Simulation summary

compound; case; theory; remark; mean internuclear distance r of the bonds taking part in the stretch [Å]
amorphous SiO2 with 4.1 OH per nm²; "band of the antisymmetric C-H stretch of CH3 bonded to N (the higher in wavenumber of 2 such; one mode per cell) at the reacting site after the step (O)2Hf(NEtMe)2* + H2O → (O)2Hf(NEtMe)(OH)* + HNEtMe (earlier: Hf(NEtMe)4 binds at O-H and loses NEtMe as HNEtMe, then the grafted group loses NEtMe as HNEtMe to another O-H), 1.5 nm² cell"; rev-vdW-DF2; "one small patch, and a learned potential made the glass; the product may have lower forms"; 1.102